Formula; Space group; System; Theory; Remark; Result
WC-type MoP; -; -; PW91; -; "density of states within about 0.2 eV of the Fermi energy 0.385 states/eV per atom; mean Fermi velocity ⟨vF⟩ 6.271 10⁵ m/s"
ordered W0.5Mo0.5N; P3m1; +2% (10-10) biaxial strain, out-of-plane dimension fixed; DFT (r2SCAN); -; density of states within about 0.2 eV of the Fermi energy 0.698 states/eV per atom
BiRuO3; R3c; -; DFT (r2SCAN); -; density of states within about 0.2 eV of the Fermi energy 0.650 states/eV per atom
CoNiGeSi; Pmm2; ε_biax = -3% in the (100) plane; rev-vdW-DF2; doubtful: it relaxed to a cell whose proportions differ from the given one's by over 8%; "density of states within about 0.2 eV of the Fermi energy 0.580 states/eV per atom; mean Fermi velocity ⟨vF⟩ 2.964 10⁵ m/s; E(ε) − E(0) 12.14 meV per atom; direction-averaged in-plane stress σip (positive for tension) -5.456 GPa"
Cu3PS4; Pm; ε_biax = -0.8% in the (001) plane; DFT (r2SCAN); -; "density of states within about 0.2 eV of the Fermi energy 0.379 states/eV per atom; E(ε) − E(0) 1.315 meV per atom; direction-averaged in-plane stress σip (positive for tension) -1.352 GPa"
AuTlO2; P4mm; -; DFT (LDA); -; "density of states within about 0.2 eV of the Fermi energy 0.713 states/eV per atom; mean Fermi velocity ⟨vF⟩ 3.640 10⁵ m/s"
InTaSe4; P2/m; -; DFT-PBEsol; -; density of states within about 0.2 eV of the Fermi energy 0.258 states/eV per atom
RuRhCo2; P3m1; -; vdW-DF-cx; -; "density of states within about 0.2 eV of the Fermi energy 1.072 states/eV per atom; mean Fermi velocity ⟨vF⟩ 3.620 10⁵ m/s; spin polarisation of the electronic states near the Fermi level -4.75 %; highest spin moment of any atom 1.586 Bohr magnetons"
Ru2RhCo; P2/m; [100]–[010] shear strain: +3.38%; rVV10; -; "density of states within about 0.2 eV of the Fermi energy 1.326 states/eV per atom; mean Fermi velocity ⟨vF⟩ 4.060 10⁵ m/s; E(ε) − E(0) 8.348 meV per atom; τ 5.859 GPa"
ordered Ta0.4Nb0.6N; Immm; -; LAK; doubtful; density of states within about 0.2 eV of the Fermi energy 0.314 states/eV per atom
NiPt; Pm-3m; -; LAK; -; "density of states within about 0.2 eV of the Fermi energy 1.486 states/eV per atom; mean Fermi velocity ⟨vF⟩ 3.581 10⁵ m/s"
NdLaBr4; -; sheet; DFT-PBEsol; -; "density of states within about 0.2 eV of the Fermi energy 1.005 states/eV per atom; spin polarisation of the electronic states near the Fermi level 74.63 %; highest spin moment of any atom 3.425 Bohr magnetons"